First-principles data

r2SCAN+rVV10 predicts that HfCl4 adsorbed on a full inhibitor layer of (dimethylamino)dimethyl(3,3,3-trifluoropropyl)silane (bound by SiMe2(C2H4CF3)(NMe2) → SiC6H13NF3* + CH3*; 1.3 per nm²), less one molecule per cell, on bare W(110) (1.48 nm² cell) (remark: not checked against measurements) has a molecular adsorption energy (negative if bound) of -2.97 eV.

transition-state theory on rev-vdW-DF2//r2SCAN+rVV10 predicts that the reaction O-H* + Ru(dmbd)(CO)3 → O-Ru(CO)3(dmbd·H)* (Ru(dmbd)(CO)3 = tricarbonyl(2,3-dimethylbutadiene)ruthenium) on hydroxylated m-HfO2(-111) (2.3 terminal OH/nm², 2.3 bridging OH/nm²) (surface cell area 1.31 nm², p = 10 Pa) (remark: this method missed its lab check on sticking probabilities; a lower path may exist; with estimated vibrations) has a log10 of the rate constant of the reaction from the adsorbed state in s⁻¹ (250 °C) of -4.6.

transition-state theory on rev-vdW-DF2//r2SCAN+rVV10 gives the reaction Mo(NMe2)3* + H2 → MoH(NMe2)2* + HNMe2 on amorphous MoO3 with 4.1 OH per nm² (a model of molybdenum's native oxide), carrying the product of O-H* + Mo(NMe2)4 → O-Mo(NMe2)3* + HNMe2 (surface cell area 1.46 nm², p = 10 Pa) (remark: not checked against measurements; a spin crossing wasn't calculated; a structure isn't fully relaxed; includes a rearrangement of the surface; its electronic state is in doubt; one patch of a glass that a learned potential made; the precursor's own reaction is doubtful) a log10 of the net rate per site in s⁻¹, ignoring competing reactions (150 °C) of -8.7, a log10 of the net rate per site in s⁻¹, ignoring competing reactions (250 °C) of -6.7, a log10 of the net rate per site in s⁻¹, ignoring competing reactions (350 °C) of -5.3 and a log10 of the net rate per site in s⁻¹, ignoring competing reactions (450 °C) of -4.3.

transition-state theory on r2SCAN+rVV10 predicts that the reaction [C5H14NSi]* + HfCl4 → Cl* + [C5H14NSi]HfCl3* at a full inhibitor layer of (dimethylamino)trimethylsilane (bound by SiMe3(NMe2) → SiC5H14N* + ½ H2; 1.9 per nm²) on bare Cu(110) slab (surface cell area 1.08 nm², p = 10 Pa) (remark: not checked against measurements; from a constrained structure, not a true saddle; the top may be a constrained point on the way into the layer; with estimated vibrations) has a Arrhenius activation energy of the reaction from the adsorbed state (250 °C) of 0.64 eV, a log10 of the prefactor of the reaction from the adsorbed state in s⁻¹ (250 °C) of 13.1, a log10 of the rate constant of the reaction from the adsorbed state in s⁻¹ (250 °C) of 6.9, a log10 of the reverse rate constant in s⁻¹ (250 °C) of 7.4 and a log10 of the forward rate per site in s⁻¹, ignoring the reverse reaction (250 °C) of 4.0.

optB88-vdW//r2SCAN+rVV10 gives the reaction C8H17S* → C8H17* + S* at a full inhibitor layer of 1-octanethiol (bound by OctSH → C8H17S* + ½ H2; 5.7 per nm²) on bare Ru(0001) (1.57 nm² cell) (remark: r2SCAN+rVV10 missed its lab check on layers' densities and losses) an activation barrier of 0.69 eV.

optB88-vdW//r2SCAN+rVV10 predicts that the reaction O-H* + Hf(NMe2)4 → O-Hf(NMe2)3* + HNMe2 (with further changes of bonds; Hf(NMe2)4 = tetrakis(dimethylamido)hafnium) on GaN(0001), with OH on three in four of the top Ga atoms and H2O on the rest (1.05 nm² cell) (remark: not checked against measurements; the polar slab has an unscreened field; the slab has a lower form) has a reaction energy (from the separated reactants to the separated products, with the surface annealed) of -4.18 eV.

transition-state theory on optB88-vdW//r2SCAN+rVV10 predicts that the reaction hexyne → C6H10* (in which the surface's O-H bond parts; hexyne = 3-hexyne) on disordered RuO2 layer on Ru(0001), with 3.8 OH per nm² (a model of ruthenium's native oxide) (1.57 nm² cell, gas at 10 Pa) (remark: r2SCAN+rVV10 missed its lab check on sticking probabilities; its electronic state is in doubt; one patch of a glass that a learned potential made; the saddle covers only part of the step) has a Arrhenius activation energy of the reaction from the adsorbed state (250 °C) of 0.83 eV, a log10 of the rate constant of the reaction from the adsorbed state in s⁻¹ (250 °C) of 5.8, a log10 of the reverse rate constant in s⁻¹ (250 °C) of -11.5 and a log10 of the reaction probability per collision (250 °C) of -2.1.

optB88-vdW//r2SCAN+rVV10 predicts that the reaction [C6H4N3]* + Mo(CO)6 → [C6H4N3]Mo(CO)5* + CO at a full inhibitor layer of benzotriazole (bound by benzotriazole → C6H4N3* + ½ H2; 5.0 per nm²) on clean TiN (100) facet (1.78 nm² supercell) (remark: not checked against measurements; from a constrained structure, not a true saddle) has a transition-state energy (relative to the separated reactants) of 6.15 eV and an activation barrier (from the adsorbed state) of 6.65 eV.

transition-state theory on rev-vdW-DF2//r2SCAN+rVV10 predicts that bis(ethylcyclopentadienyl)ruthenium adsorbed on a full inhibitor layer of butylphosphonic acid (bound by BuPO3H2 → PC4H10O3* + H*; 2.8 per nm²) on wurtzite-structure (B4) CoO(0001) with 5.7 bridging OH per nm², standing in for the native oxide of cobalt (1.40 nm² supercell) (remark: not checked against measurements; this method nearly closes the oxide's gap; with estimated vibrations) has a Arrhenius activation energy of molecular desorption (250 °C) of 0.76 eV, a log10 of the rate constant of molecular desorption in s⁻¹ (150 °C) of 9.2, a log10 of the rate constant of molecular desorption in s⁻¹ (250 °C) of 10.9 and a log10 of the rate constant of molecular desorption in s⁻¹ (350 °C) of 12.1.

r2SCAN+rVV10 predicts that the reaction C4H12NSi* + H2O → C4H13NSi + OH* at a full inhibitor layer of bis(dimethylamino)dimethylsilane (bound by SiMe2(NMe2)2 → SiC4H12N* + C2H6N*; 1.3 per nm²) on clean (001) surface of C54-TiSi2 (1.57 nm² supercell) (remark: the slab has a lower form) has a H-Si distance at the transition state (a bond that the reaction forms) of 1.78 Å, a O-H distance at the transition state (a bond that the reaction breaks) of 1.25 Å, a Si-Si distance at the transition state (a bond that the reaction breaks) of 2.88 Å, a Si-Ti distance at the transition state (a bond that the reaction breaks) of 3.33 Å, a N-Ti distance at the transition state (a bond that the reaction breaks) of 2.30 Å and a lower bound on the transition state's imaginary frequency of 1142 cm-1.

transition-state theory on rev-vdW-DF2//r2SCAN+rVV10 gives the reaction Ru(EtCp)(dmpd) → C14H19Ru* + H* (by C-H scission; Ru(EtCp)(dmpd) = (2,4-dimethylpentadienyl)(ethylcyclopentadienyl)ruthenium) on bare Mo(110) slab (surface cell area 1.12 nm², p = 10 Pa) (remark: this method missed its lab check on sticking probabilities; a lower path may exist) a log10 of the reverse rate constant in s⁻¹ (250 °C) of 2.8 and a log10 of the reaction probability per collision (250 °C) of 0.0.

transition-state theory on ωB97M-V//r2SCAN+rVV10 gives hydridodimethylaluminium adsorbed on amorphous SiO2 with 4.1 OH per nm² (1.45 nm² cell, gas at 10 Pa) (remark: not checked against measurements; one patch of a glass that a learned potential made; the slab has a lower form) a log10 of the equilibrium fractional coverage by the intact molecule, ignoring reactions (250 °C) of -2.4.

transition-state theory on optB88-vdW//r2SCAN+rVV10 gives the reaction Ru(C6H6)(chd) → Ru(C6H6)* + chd (Ru(C6H6)(chd) = (benzene)(1,3-cyclohexadiene)ruthenium) on β-Si3N4(0001) with 6.0 OH and 6.0 NH per nm² (1.50 nm² cell, gas at 10 Pa) (remark: r2SCAN+rVV10 missed its lab check on sticking probabilities; a higher saddle may lie on the way; a lower path may exist; a structure isn't fully relaxed; the saddle covers only part of the step; the saddle may be that of another motion; the slab has a lower form; with estimated vibrations) a log10 of the rate constant of the reaction from the adsorbed state in s⁻¹ (250 °C) of -21.1.

transition-state theory on optB88-vdW//r2SCAN+rVV10 predicts that the reaction Mo(CO)3(cht·H)* + H2 → MoH(CO)3* + cht·H2 on amorphous WO3 with 4.1 OH per nm² (a model of tungsten's native oxide), carrying the product of O-H* + Mo(cht)(CO)3 → O-Mo(CO)3(cht·H)* (1.46 nm² cell, gas at 10 Pa) (remark: not checked against measurements; a higher saddle may lie on the way; one patch of a glass that a learned potential made; other bonds change too; the precursor's own reaction is doubtful) has a log10 of the reverse rate constant in s⁻¹ (250 °C) of 1.0.